PBEsol on HSE06 geometries gives Nb on Hf's site next to Sc on Hf's site in monoclinic HfO2 [P21/c] (charge -1, spin 1/2, about C1 symmetry, nucleus: O with 1 Nb at 1.96 Å, 1 Hf at 2.10 Å and 1 Sc at 2.10 Å, 1.96 Å from the atom with the most spin) a ¹⁷O A_iso of 4.29 MHz, an anisotropic part b of the ¹⁷O hyperfine interaction (A∥ = a_iso + 2b) of -4.23 MHz, a ¹⁷O NQCC of 1.62 MHz and a Voronoi atomic spin population ρ of 0.030 electrons. hybrid DFT (HSE06) gives Si incorporated on the Al sublattice adjacent to Mg incorporated on the Al sublattice in θ-Al2O3 (charge +1, spin 1/2, on the Al site with 4 O at a mean 1.77 Å and the Al site with 6 O at a mean 1.93 Å, about C1 symmetry, nucleus: O with 3 Al at 1.77 to 1.90 Å, 3.09 Å from the atom with the most spin) (remark: HSE06, which gave the structure, may spread the hole too far) a ¹⁷O A_iso of -3.20 MHz, an anisotropic part b of the ¹⁷O hyperfine interaction (A∥ = a_iso + 2b) of -4.18 MHz, a ¹⁷O NQCC of 2.64 MHz, a η of 0.32, a Voronoi atomic spin population ρ of 0.022 electrons and a PAW-sphere s spin population of the atom of 0.001 electrons. PBEsol on HSE06 geometries predicts that an O monovacancy adjacent to Cl incorporated on the O sublattice in monoclinic ZrO2 (charge +2, spin 1/2, on the O site with 3 Zr at a mean 2.09 Å and the O site with 3 Zr at a mean 2.09 Å, about C1 symmetry, nucleus: O with 4 Zr at 2.09 to 2.27 Å, 2.09 Å from the atom with the most spin) has a ¹⁷O A_iso of -5.80 MHz, an anisotropic part b of the ¹⁷O hyperfine interaction (A∥ = a_iso + 2b) of -1.57 MHz, a ¹⁷O NQCC of -0.74 MHz and a Voronoi atomic spin population ρ of 0.011 electrons.